DFT results

- rutile GeO2 (P4_2/mnm, No. 136), Ge-site Si complexed with Ge-site Ga, charge 0, spin 1/2, about Cs symmetry, nucleus: Ge with 6 O at 1.88 to 1.93 Å, 4.29 Å from the atom with the most spin: HSE quadrupole coupling eQVzz/h of ⁷³Ge 15.7 MHz, field-gradient asymmetry η 0.44, net spin on the atom (in its Voronoi cell) -0.001 electrons
- wurtzite AlN, Al-site Ge complexed with N-site C, charge +1, spin 1/2, about Cs symmetry, nucleus: Ge with 3 N at 1.88 to 1.89 Å and 1 C at 1.89 Å, part of the defect, 1.89 Å from the atom with the most spin: PBEsol on HSE06 geometries quadrupole coupling eQVzz/h of ⁷³Ge 38.9 MHz, net spin on the atom (in its Voronoi cell) 0.001 electrons
- alpha-Al2O3 (R-3c), F on O's site next to Ge on Al's site, charge +1, spin 1/2, about C1 symmetry, nucleus: Ge with 5 O at 1.88 to 2.13 Å, part of the defect and with the most spin: PBEsol on HSE06 geometries (remark: this charge is never the stable one) quadrupole coupling eQVzz/h of ⁷³Ge 15.0 MHz, net spin on the atom (in its Voronoi cell) 0.408 electrons